First-principles data

monoclinic KSbBr4 (P2/c) was studied in r²SCAN+rVV10 with independent particles and HSE06's gap, where its electronic permittivity by independent particles equals 4.39, its Abbe number equals 11.4, its spread of the onset of absorption between polarisations equals 0.05 eV and its absorption coefficient at 589 nm equals 0.00 per μm.

Cs2PtS2 (Immm) was studied in r²SCAN+rVV10 with independent particles and HSE06's gap, where its electronic permittivity by independent particles equals 5.38, its spread of the onset of absorption between polarisations equals 0.35 eV, its limiting solar efficiency of a film 500 nm thick equals 6.4 % and its absorption coefficient at 589 nm equals 0.00 per μm.

Measurements on SiC (P63mc) find an electronic permittivity of 6.84 (2H, along c). Within r²SCAN+rVV10 with independent particles and HSE06's gap, 2H-silicon carbide (P6_3mc) is found to have an electronic permittivity by independent particles of 6.24, a Abbe number of 32.3, a spread of the onset of absorption between polarisations of 0.19 eV, a limiting solar efficiency of a film 500 nm thick of 0.0 % and an absorption coefficient at 589 nm of 0.00 per μm.

Within r²SCAN+rVV10 with independent particles and HSE06's gap, monoclinic LiBaBS3 (P2_1/c) is found to have an electronic permittivity by independent particles of 4.62, a Abbe number of 19.0, a spread of the onset of absorption between polarisations of 0.26 eV, a limiting solar efficiency of a film 500 nm thick of 0.7 % and an absorption coefficient at 589 nm of 0.00 per μm.

orthorhombic Na2CuAs (Cmcm) (gap: HSE06, wavelength: 589, thickness: 500) was studied in r²SCAN+rVV10 with independent particles and HSE06's gap, where its electronic permittivity by independent particles equals 9.06.

Sn3F8 (P21/c) was studied in r²SCAN+rVV10 with independent particles and HSE06's gap, where its electronic permittivity by independent particles equals 2.97, its Abbe number equals 27.0, its spread of the onset of absorption between polarisations equals 0.15 eV and its absorption coefficient at 589 nm equals 0.00 per μm.

Within r²SCAN+rVV10 with independent particles and HSE06's gap, orthorhombic Mo3Se2S4 (Cmcm) is found to have an electronic permittivity by independent particles of 12.11, a spread of the onset of absorption between polarisations of 0.70 eV, a limiting solar efficiency of a film 500 nm thick of 13.2 % and an absorption coefficient at 589 nm of 3.73 per μm.

rhombohedral Sr2ZrTeO6 (R-3) was studied in r²SCAN with independent particles and HSE06's gap, where its electronic permittivity by independent particles equals 5.06, its Abbe number equals 10.4, its spread of the onset of absorption between polarisations equals 0.04 eV, its limiting solar efficiency of a film 500 nm thick equals 5.9 % and its absorption coefficient at 589 nm equals 0.00 per μm.

tetragonal MgSnP2 (I-42d) was studied in r²SCAN with independent particles and r²SCAN's gap, where its electronic permittivity by independent particles equals 8.62 and its spread of the onset of absorption between polarisations equals 0.08 eV.

Within an independent-particle absorption spectrum (r²SCAN, shifted to HSE06's gap), K2Na3Au5H15 (C2/m) is found to have an electronic permittivity by independent particles of 9.93, a long-wave birefringence by independent particles of 1.014, a long-wave refractive index by independent particles of 3.15, a spread of the onset of absorption between polarisations of 0.86 eV and a calculated height of the onset of absorption above the band gap of 0.07 eV.

Within r²SCAN with independent particles and HSE06's gap, monoclinic BaAsS3 (P2_1/c) is found to have an electronic permittivity by independent particles of 5.08, a Abbe number of 12.7, a spread of the onset of absorption between polarisations of 0.06 eV and an absorption coefficient at 589 nm of 0.00 per μm.

Within r²SCAN with independent particles and G0W0's gap, rhombohedral Zr2Se3S (R-3m) (gap: G0W0, wavelength: 1550, thickness: 500) is found to have an electronic permittivity by independent particles of 9.31.

rhombohedral Mg3AsP (R-3) was studied in r²SCAN+rVV10 with independent particles and r²SCAN+rVV10's gap, where its electronic permittivity by independent particles equals 8.24 and its spread of the onset of absorption between polarisations equals 0.01 eV.

rhombohedral InGa3SeS3 (R3m) was studied in r²SCAN+rVV10 with independent particles and HSE06's gap, where its electronic permittivity by independent particles equals 6.54, its spread of the onset of absorption between polarisations equals 1.13 eV, its limiting solar efficiency of a film 500 nm thick equals 16.9 % and its absorption coefficient at 589 nm equals 0.89 per μm.

In experiments on Ag3SbS3 (R3c), the size of the birefringence is 0.2 (pyrargyrite, single crystal, at 589 nm) and the refractive index is 3.1 (pyrargyrite, at 589 nm). Within an independent-particle absorption spectrum (r²SCAN, shifted to HSE06's gap), pyrargyrite (silver thioantimonite) (R3c) is found to have an electronic permittivity by independent particles of 7.61, a long-wave birefringence by independent particles of 0.136, a long-wave refractive index by independent particles of 2.76, a spread of the onset of absorption between polarisations of 0.32 eV and a calculated height of the onset of absorption above the band gap of 0.85 eV.

Within r²SCAN+rVV10 with independent particles and HSE06's gap, diindium pentatelluride(I) is found to have an electronic permittivity by independent particles of 12.15, a spread of the onset of absorption between polarisations of 0.08 eV, a limiting solar efficiency of a film 500 nm thick of 21.7 % and an absorption coefficient at 589 nm of 26.38 per μm.

Within r²SCAN+rVV10 with independent particles and HSE06's gap, GeS2 (P42/nmc) is found to have an electronic permittivity by independent particles of 5.83, a spread of the onset of absorption between polarisations of 0.50 eV, a limiting solar efficiency of a film 500 nm thick of 9.7 % and an absorption coefficient at 589 nm of 0.00 per μm.

Sr2Sb2O2S3 (C2/c) was studied in r²SCAN+rVV10 with independent particles and HSE06's gap, where its electronic permittivity by independent particles equals 7.13, its spread of the onset of absorption between polarisations equals 0.72 eV, its limiting solar efficiency of a film 500 nm thick equals 13.8 % and its absorption coefficient at 589 nm equals 0.00 per μm.

AlSiTe3 (R-3) was studied in r²SCAN with independent particles and r²SCAN's gap, where its electronic permittivity by independent particles equals 9.85 and its spread of the onset of absorption between polarisations equals 0.17 eV.

Within r²SCAN+rVV10 with independent particles and HSE06's gap, monoclinic KAuI3 (C2/m) is found to have an electronic permittivity by independent particles of 8.13 and a spread of the onset of absorption between polarisations of 0.42 eV.

vacancy-ordered double perovskite cesium hexachlorostannate(IV) was studied in r²SCAN+rVV10 with independent particles and HSE06's gap, where its electronic permittivity by independent particles equals 3.05, its Abbe number equals 37.2, its spread of the onset of absorption between polarisations equals 0.00 eV, its limiting solar efficiency of a film 500 nm thick equals 0.0 % and its absorption coefficient at 589 nm equals 0.00 per μm.

Within r²SCAN with independent particles and HSE06's gap, TiNbSbO6 (C2) is found to have an electronic permittivity by independent particles of 5.56, a Abbe number of 16.0, a spread of the onset of absorption between polarisations of 0.32 eV and an absorption coefficient at 589 nm of 0.00 per μm.

Within r²SCAN with independent particles and HSE06's gap, monoclinic SnNb2O6 (tin niobate) (C2/c) is found to have an electronic permittivity by independent particles of 5.94, a spread of the onset of absorption between polarisations of 0.22 eV, a limiting solar efficiency of a film 500 nm thick of 9.3 % and an absorption coefficient at 589 nm of 0.00 per μm.

NaAgTa2O6 (R3) (gap: HSE06, wavelength: 1310, thickness: 500) was studied in r²SCAN with independent particles and HSE06's gap, where its electronic permittivity by independent particles equals 4.69.

cubic NaAlO2 (sodium metaaluminate) (Fd-3m) (gap: own, wavelength: 800, thickness: 500) was studied in r²SCAN with independent particles and r²SCAN's gap, where its electronic permittivity by independent particles equals 2.48.

Measurements on GaS (P63/mmc) find an electronic permittivity of 6.7 (hexagonal, in the basal plane). Within r²SCAN with independent particles and vdW-DF-cx's gap, beta-gallium(II) sulfide (P6_3/mmc) is found to have an electronic permittivity by independent particles of 7.28 and a spread of the onset of absorption between polarisations of 1.00 eV.

tetragonal AgSnF5 (I-4) was studied in an independent-particle absorption spectrum (r²SCAN+rVV10, shifted to HSE06's gap), where its electronic permittivity by independent particles equals 2.30, its Abbe number equals 47.7, its spread of the onset of absorption between polarisations equals 0.14 eV and its calculated height of the onset of absorption above the band gap equals 0.35 eV.

trigonal Al2Ti3S6Cl6 (P-31m) was studied in an independent-particle absorption spectrum (r²SCAN+D4, shifted to HSE06's gap), where its electronic permittivity by independent particles equals 7.93, its long-wave birefringence by independent particles equals 0.776, its long-wave refractive index by independent particles equals 2.82 and its calculated height of the onset of absorption above the band gap equals 0.38 eV.

Within r²SCAN+rVV10 with independent particles and r²SCAN+rVV10's gap, vacancy-ordered double perovskite cesium hexabromotitanate is found to have an electronic permittivity by independent particles of 4.62 and a spread of the onset of absorption between polarisations of 0.00 eV.

Rb2Pt3S4 (Fmmm) was studied in r²SCAN+rVV10 with independent particles and HSE06's gap, where its electronic permittivity by independent particles equals 6.27, its spread of the onset of absorption between polarisations equals 0.45 eV, its limiting solar efficiency of a film 500 nm thick equals 10.0 % and its absorption coefficient at 589 nm equals 0.00 per μm.

Within r²SCAN+rVV10 with independent particles and r²SCAN+rVV10's gap, InS (R3m) is found to have an electronic permittivity by independent particles of 7.11 and a spread of the onset of absorption between polarisations of 1.39 eV.

Within r²SCAN+rVV10 with independent particles and HSE06's gap, monoclinic Hg3Ta2O2F8 (C2/m) is found to have an electronic permittivity by independent particles of 3.67, a Abbe number of 7.9, a limiting solar efficiency of a film 500 nm thick of 2.9 % and an absorption coefficient at 589 nm of 0.00 per μm.